YPS(101) slab [#62], Y termination above Y and S
functional: DFT (r2SCAN)
offset of occupied surface levels above the VB edge: 0.16 eV
average surface stress (f_xx + f_yy)/2 (positive in tension): 0.9 N/m

Li₃PoO₃(OH) [#11]
functional: hybrid DFT (HSE06)
calculated band gap of the monolayer: 4.86 eV

ScGa(110) slab [#63], Sc termination above Ga
functional: DFT (r2SCAN)
vertical relaxation of surface scandium (negative towards the centre of the slab): -0.35 Å

cubic CdTe, pair made of tellurium-site phosphorus and tellurium-site phosphorus (P_Te–P_Te)
functional: hybrid DFT (HSE06)
remark: the host may rearrange around P_Te–P_Te(0)
metastable (0/-1) defect level above the top of the valence band: 0.59 eV
metastable (0/-1) defect level below the bottom of the conduction band: 0.93 eV

BaPtAs(210) slab [#198], Pt termination above Pt and BaAs
functional: r2SCAN+rVV10
average surface stress (f_xx + f_yy)/2 (positive in tension): 0.8 N/m

NiV₂Te₂O₁₀(101) slab [#2], O termination above half a plane of Te and O
functional: r2SCAN+U
vertical relaxation of surface oxygen (negative towards the centre of the slab): -0.17 Å

Au5Sn [R32], (10-11) surface, ending in Sn over Au and, on the other side, ending in Au over Au and Au
functional: DFT (r2SCAN)
average surface energy of the two slab faces: 0.72 J m⁻²
average isotropic surface stress (positive = tensile): 0.9 N/m

Ba2Sr3Sb4 [P21/c], (100) surface, ending in Sb over Ba, from the bulk band edges
functional: r2SCAN+rVV10
ionisation energy: 4.54 eV

monoclinic HfO2 [P21/c], Mg on Hf's site next to N on O's site
functional: hybrid DFT (HSE06)
remark: the host may rearrange around Mg_Hf–N_O(+5); Mg_Hf–N_O(+5) may not be converged; the host may rearrange around Mg_Hf(+1)
binding energy for Mg_Hf⁺¹ + N_O⁺⁴ → (Mg_Hf–N_O)⁺⁵ (positive = bound): 1.94 eV

gamma-In₂Se₃, neutral selenium monovacancy (V_Se), Wyckoff position 6a at (0.07, 0.35, 0.15), Se-rich limit
functional: r2SCAN+rVV10
formation energy before geometry optimization: 2.86 eV
change in net magnetic moment: 0.0 Bohr magnetons

RbIn₃S₅(101) slab [#10], half a plane of Rb termination above Rb and S, from the bulk band edges
functional: hybrid DFT (HSE06)
electron affinity (EA): 2.86 eV

full-Heusler YPd₂Sn(111) slab, Pd termination above Sn
functional: DFT (r2SCAN)
work function: 4.50 eV

monoclinic Ga₂O₃, pair made of gallium-site magnesium and oxygen-site sulfur (Mg_Ga–S_O)
functional: hybrid DFT (HSE06)
(+3/+1) defect level above the top of the valence band: 1.74 eV
(+3/+1) defect level below the bottom of the conduction band: 2.45 eV
(+1/-1) defect level above the top of the valence band: 2.04 eV
(+1/-1) defect level below the bottom of the conduction band: 2.15 eV

CdGeAsP [#24], germanium-site aluminum (Al_Ge)
functional: r2SCAN with HSE06 band edges
(0/-1) defect level above the top of the valence band: 0.02 eV
(0/-1) defect level below the bottom of the conduction band: 1.03 eV

clinopyroxene CaZnGe₂O₆ [#15], calcium-site lanthanum (La_Ca), in the growth environment that most promotes this defect
functional: r2SCAN with HSE06 band edges
midgap formation energy: -0.42 eV

Ga₀.₇₅₆Al₀.₂₄₄Sb [#216], random substitutional alloy
functional: r2SCAN+rVV10
enthalpy of formation: -0.21 eV per atom

C₇H₁₄N₂O₄ [#2], hydrogen monovacancy (V_H), chemical potentials from equilibrium with the compound's decomposition products, position 2i, (x, y, z) = (-0.01, 0.18, 0.97)
functional: r2SCAN+rVV10 with HSE06 band edges
formation energy (charge +1, Fermi level at VBM): 1.41 eV
formation energy (charge 0, Fermi level at VBM): 2.66 eV
formation energy (charge -1, Fermi level at VBM): 5.07 eV

YIn₃S₆ [#11], indium-site magnesium (Mg_In), reduced coordinates (0.6, 0.25, 0.17), position 2e
functional: hybrid DFT (HSE06)
remark: further charges may be stable
(+1/-1) defect level above the top of the valence band: 0.30 eV
(+1/-1) defect level below the bottom of the conduction band: 1.68 eV

BaCuSF [#129], copper-site promethium (Pm_Cu)
functional: r2SCAN with HSE06 band edges
remark: further charges may be stable; 4f levels left out
(+2/+1) defect level above the top of the valence band: 1.67 eV
(+2/+1) defect level below the bottom of the conduction band: 1.10 eV
(+1/0) defect level above the top of the valence band: 1.90 eV
(+1/0) defect level below the bottom of the conduction band: 0.86 eV
(0/-2) defect level above the top of the valence band: 2.35 eV
(0/-2) defect level below the bottom of the conduction band: 0.41 eV

MgB₁₂C₂ [#74], carbon-site nitrogen (N_C)
functional: r2SCAN with HSE06 band edges
emission FWHM at room temperature for hole capture in charge state 0: 0.43 eV

Heusler Pd2HfSn [Fm-3m], (111) surface, ending in half a plane of Sn over Pd
functional: DFT (r2SCAN)
surface energy per unit area: 1.40 J m⁻²

monoclinic FeNbO₄(001) slab [#13], 2 O termination above FeNb, from the bulk band edges
functional: r2SCAN+U
electron affinity (EA): 4.67 eV

Ti3W [Fm-3m], (100) surface, ending in 2 Ti over TiW
functional: DFT (r2SCAN)
work function: 3.33 eV

Ag₂P₂O₇(11-1) slab [#12], O termination above O, from the bulk band edges
functional: hybrid DFT (HSE06)
ionisation energy: 8.52 eV